First-principles data

| compound | symmetry | theory | result |
|---|---|---|---|
| TlCu3Br8 | No. 6 | r2SCAN+U+rVV10 | mean Bader charge on thallium atoms 1.10 e; mean Bader charge on copper atoms 0.72 e; mean Bader charge on bromine atoms -0.41 e |
| Y6SnTe3S2 | No. 12 | r2SCAN+rVV10 | ħω_p 3.38 eV; Fermi velocity vF (rms) 5.23 ×10⁵ m/s; ρλ 23.2 ×10⁻¹⁶ Ω m²; plasma frequency along the direction where it is lowest 2.43 eV; Drude plasma energy (maximum over directions) 3.81 eV; resistivity × MFP along the best axis 18.6 ×10⁻¹⁶ Ω m² |
| Sr3CaCl4F4 | No. 99 | r2SCAN meta-GGA | E(VB) − E(VB−1) 0.00 eV |
| C8H6N6NiZn | No. 15 | r2SCAN+rVV10 | bulk elastic modulus 20 GPa |
| BaAc2H8 | Immm | HSE06 hybrid DFT | theoretical band gap 2.53 eV |
| MgCr2Al10 | Cmcm | r2SCAN meta-GGA | ⟨μ_spin(Cr)⟩ including induced moments 2.55 μ_B |
| Na2ScSbS4 | Imma | r2SCAN shifted to the HSE06 gap | a-axis refractive index at 589 nm 2.98; refractive index along the b axis at 589 nm 3.06; real part of the refractive index for E ∥ c at 589 nm 3.06 |
| Sr7Cu44As23 | No. 225 | r2SCAN meta-GGA | unscreened plasma energy of the conduction electrons 1.59 eV; lowest plasmon excitation energy 15.76 eV; total solar absorptance of an opaque surface 52 %; T_lum (film thickness 10 nm) 29 %; interband ε2 averaged over 800–2500 nm 27 |